DFT results

## L12 Cu₃Pd
DFT-LDA results
average DOS within approximately ±0.2 eV of the Fermi level: 0.353 states/eV per atom

## MoW₃S₆Te₂ (space group Pm), +1.5% biaxial strain parallel to (001)
r2SCAN+D3(BJ) results
longest center-to-vertex distance in the Mo coordination polyhedron: 2.710 Å
lattice strain Δd/d0 of the (001) planes: -0.628 %

## Sn₂InPd (space group P3̄m1), -1.2% biaxial strain parallel to (101̄0)
PET-OMat-S (machine-learned potential) results
energy difference ΔE with respect to the unstrained lattice: 1.349 meV/atom
average in-plane normal stress (+ tensile, − compressive): -0.764 GPa

## Sc₂MgO₄ (space group Fd3̄m)
rVV10 results
me*: 0.89 m_0

## Al₇YN₈ (space group P4/mmm)
DFT (PBEsol) results
mean atomic volume: 9 A^3/atom

## VWO₄ (space group I4̄m2)
DFT (PBE) results
formation energy from the elements: -2.1 eV atom⁻¹

## kieserite-type MgH2SeO5 (space group C2/c), -1.5% uniaxial strain along [010]
DFT (PBE) results
energy difference ΔE with respect to the unstrained lattice: 0.545 meV/atom
uniaxial stress σ (positive in tension): -0.847 GPa

## Si4C3Ge (space group P63mc), -1.5% uniaxial strain along [0001]
DFT (PBEsol) results
lattice constant a: 6.574 Å
unit-cell edge length c: 5.308 Å
theoretical density: 3.695 g/cm3
average nearest-neighbour interatomic distance: 1.962 Å
min. Si–1NN distance: 1.908 Å
longest center-to-vertex distance in the Si coordination polyhedron: 2.008 Å

## TiO2 (space group Fd-3m)
DFT (PBE) results
remark: without LO-TO splitting
highest optical phonon frequency at Γ: 970 cm-1
measured: TiO2 (rutile, P42/mnm): highest zone-centre phonon 826 cm⁻¹ (B2g, highest Raman-active mode)

## Ni₄Pt₃PdSi₈ (space group Pm)
PET-OMat-S (machine-learned potential) results
formation energy from the elements: -0.5 eV atom⁻¹

## Ir₆MoNb (space group P6̄m2)
WC results
remark: doubtful: it includes the strain energy of another functional's geometry
formation energy from the elements: -0.5 eV atom⁻¹

## Al₂InYN₄ (space group C2/m)
GW (G0W0 from PBEsol) results
computed Eg: 2.9 eV

## WReO6 (space group P4/mmm)
PET-OMAD-S (machine-learned potential) results
remark: without LO-TO splitting
highest optical phonon frequency at Γ: 982 cm-1

## AuCl, sheet
SCAN results
remark: doubtful
hole effective mass mh* harmonically averaged over directions: 0.504 m_0

## MoWNb (space group P3m1)
SCAN results
mean atomic volume: 16 A^3/atom

## Sb4SeTe5 (space group P1)
PET-OMat-S+D3(BJ) (machine-learned potential) results
mean atomic volume: 31 A^3/atom

## TaZrGe₂ (space group Pmm2), -2.4% uniaxial deformation along [010], cell otherwise fixed
DFT (PBE) results
average DOS within approximately ±0.2 eV of the Fermi level: 0.524 states/eV per atom
energy difference ΔE with respect to the unstrained lattice: 8.860 meV/atom
uniaxial stress σ (positive in tension): -6.651 GPa

## Ca₄AsBiO (space group I4mm)
MACE-MPA-0 (machine-learned potential) results
lowest zone-center optical phonon frequency (negative if imaginary): 67.06 cm-1

## Ga4Te2SeS (space group P3m1)
MACE-MPA-0+D3(BJ) (machine-learned potential) results
bulk modulus: 33 GPa

## Gd3InN (space group Pm-3m)
DFT (PBE) results
largest single-site spin moment (m_max): 6.849 μB

## PbCa₂O₄ (space group Pbam)
BLYP results
hole effective mass mh* harmonically averaged over directions: 1.901 m_0

## wurtzite AlAs (space group P6₃mc)
SCAN results
lowest zone-center optical phonon frequency (negative if imaginary): 79.53 cm-1

## t-ZrO₂
rigid-ion Morse (force field) results
remark: doubtful
bulk modulus: 303 GPa
measured: ZrO2 (phase not stated): bulk modulus 212 GPa

## hcp Co (space group P6₃/mmc)
DFT (PBE) results
magnetization M: 1.6 μB per atom
measured: saturation moment per atom 1.74 μB (0 K)

## Ga₃In₂Zr₃ (space group P6̄m2)
DFT (PBE) results
average DOS within approximately ±0.2 eV of the Fermi level: 0.631 states/eV per atom

## InSbSe₂Te, two-dimensional crystal
GLLB-SC results
me*: 0.27 m_0

## BiPF₁₀ (space group P1̄)
PBE+D3 results
computed min. direct gap: 1.884 eV

## Ga5AlN6 (space group Cm), -1.6% biaxial strain in the (001) plane
DFT (PBEsol) results
lattice constant a: 11.49 Å
b lattice parameter: 3.119 Å
unit-cell edge length c: 7.611 Å
theoretical density: 5.790 g/cm3
average nearest-neighbour interatomic distance: 1.914 Å
min. Al–1NN distance: 1.885 Å

## Cd₃SSe₂ (space group I4̄m2)
DFT (PBEsol) results
mean atomic volume: 27 A^3/atom

## CdZnC4N4S4 (space group I-4)
HSE06@PBE results
computed min. direct gap: 4.968 eV

## NiPtFeMn (space group Pmmm), uniaxial strain ε = -3% along [100]
DFT (PBE) results
longest center-to-vertex distance in the Fe coordination polyhedron: 2.716 Å
mean transverse normal strain: 1.497 %

## Al₄PAs₂Sb (space group Pm)
MACE-MPA-0 (machine-learned potential) results
bulk modulus: 76 GPa